[PBE+D3] InGa3Se3S (space group P3m1, trigonal), antimony substituting for selenium (site 3 of 3), site fraction 1/12 (remark: doubtful: the moment doesn't fit the electron count, so bands are partly filled on this k-mesh): computed HOMO-LUMO gap = 0.000 eV
[HSE06] HfZrSi2S2 (space group P4mm, tetragonal), titanium substituting for zirconium, site fraction 1/4: computed HOMO-LUMO gap = 0.000 eV
[r²SCAN+rVV10] W3MoSe4Te4 (space group Pm), As substituting for Te (site 3 of 4), 1 in 8: computed HOMO-LUMO gap = 0.000 eV
[PBE] SnPt3S4Se4 (space group P2/m, monoclinic), neutral sulfur monovacancy (site 2 of 2), calculated in a cell of 24 atoms: computed HOMO-LUMO gap = 0.042 eV